DFT results

Compound; Space group; Functional; Remark; top zone-centre optical mode [1/cm]
CaCu2SiSe4; I-42m; PBEsol; without LO-TO splitting; 408